First-principles data

crystal	system	functional	remark	migration barrier of the pair of substitutional Ru and a vacancy on Mo sites (along [010]) [eV]	migration barrier of the pair of substitutional Ru and a vacancy on Mo sites (along [-100]) [eV]	migration barrier of the Ru interstitial or interstitialcy (along [010]) [eV]	migration barrier of the Ru interstitial or interstitialcy (along [-100]) [eV]
Ru diffusion along the coincidence interface of Mo(001) with TiN(001)	8:9 coincidence cell, rotation angle 45°, TiN strained by -0.7% and -0.7%	DFT-PBEsol	the same calculation in r2SCAN missed its lab check; an idealized interface	2.62	2.62	2.12	2.12